Ag2 Ba2 Co1 O2 Se2(100) surface (space group No. 139) (slab thickness = 6.0 Å) was studied in LDA (remark: doubtful: it includes the strain energy of another functional's geometry), where its surface energy σ equals 1.11 J/m^2. Ni2 Pt1(010) surface (space group No. 12) (slab thickness = 5.5 Å) was studied in r2SCAN, where its surface energy σ equals 2.33 J/m^2. Within PBEsol, Cu1 Ga1 O3 S1 Sr2(100) surface (space group No. 129) (slab thickness = 3.8 Å) is found to have a surface energy σ of 0.86 J/m^2. Within PET-OMat-S (machine-learned potential), the (001) surface of ScZnIn2 (space group Cmcm) (5.0 Å film) is found to have a surface energy σ of 0.64 J/m^2. Ba1 Ni2 Si1(100) surface (space group No. 59) (slab thickness = 10.0 Å) was studied in LDA (remark: doubtful: it includes the strain energy of another functional's geometry), where its surface energy σ equals 1.30 J/m^2. Ag1 Al1 Se4 Zn2(100) surface (space group No. 121) (slab thickness = 5.8 Å) was studied in PBEsol, where its surface energy σ equals 0.62 J/m^2. Within PBEsol, the (11-20) surface of HfTiPd4Al2 (space group P-6m2) (10.6 Å film) is found to have a surface energy σ of 1.94 J/m^2. The (110) surface of NbCoCuIn (space group F-43m) (4.3 Å film) was studied in r2SCAN, where its surface energy σ equals 1.72 J/m^2. Within r2SCAN, Cu1 Pd4 Sn1(010) surface (space group No. 12) (slab thickness = 12.9 Å) is found to have a surface energy σ of 1.52 J/m^2. Sr(111) surface (space group No. 229) (slab thickness = 5.4 Å) was studied in PBEsol, where its surface energy σ equals 0.43 J/m^2. Al1 As1 Ca2 Ge1(010) surface (space group No. 11) (slab thickness = 16.9 Å) was studied in r2SCAN+rVV10, where its surface energy σ equals 1.01 J/m^2. Cd1 O6 Sr2 Te1(010) surface (space group No. 12) (slab thickness = 8.6 Å) was studied in SevenNet-0+D3(BJ) (machine-learned potential), where its surface energy σ equals 1.15 J/m^2. Within PBEsol, Fe1 Sc6 Zn5(001) surface (space group No. 71) (slab thickness = 13.7 Å) is found to have a surface energy σ of 1.42 J/m^2. Nb5 Ru1(110) surface (space group No. 123) (slab thickness = 9.1 Å) was studied in vdW-DF2 (remark: doubtful: it includes the strain energy of another functional's geometry), where its surface energy σ equals 1.91 J/m^2. Within HSE03, ThCr2Si2-type RbCo2Se2(101) surface (space group No. 139) (slab thickness = 11.0 Å) (remark: doubtful: it includes the strain energy of another functional's geometry) is found to have a surface energy σ of 0.27 J/m^2. Ba2 In1 Pt2(010) surface (space group No. 15) (slab thickness = 9.3 Å) was studied in MACE-MPA-0 (machine-learned potential), where its surface energy σ equals 0.59 J/m^2. Within MACE-MPA-0 (machine-learned potential), ordered Ta0.2Nb0.8Mn(101) surface (space group No. 123) (slab thickness = 5.9 Å) is found to have a surface energy σ of 2.65 J/m^2. Within r2SCAN, Mo5 Sc1(100) surface (space group No. 12) (slab thickness = 4.8 Å) is found to have a surface energy σ of 3.41 J/m^2. Within PBEsol, Ag1 Rh2 Sc3(110) surface (space group No. 123) (slab thickness = 4.5 Å) is found to have a surface energy σ of 1.43 J/m^2. Ag1 Cu2 In2 Ni1(11-20) surface (space group No. 156) (slab thickness = 6.6 Å) was studied in HSE06 (remark: doubtful: it includes the strain energy of another functional's geometry), where its surface energy σ equals 1.05 J/m^2. Ga2 Ir1 Sc1(001) surface (space group No. 11) (slab thickness = 9.6 Å) was studied in HSE06 (remark: doubtful: it includes the strain energy of another functional's geometry), where its surface energy σ equals 1.22 J/m^2. Within PBEsol, In3 Ir1(110) surface (space group No. 62) (slab thickness = 5.5 Å) is found to have a surface energy σ of 0.96 J/m^2. Within r2SCAN+SOC, In1 Zn1 Zr2(100) surface (space group No. 139) (slab thickness = 6.5 Å) (remark: doubtful: it includes the strain energy of another functional's geometry) is found to have a surface energy σ of 1.51 J/m^2. Ag2 Ge1 S1 Te2(100) surface (space group No. 36) (slab thickness = 19.5 Å) was studied in PBEsol, where its surface energy σ equals 0.14 J/m^2.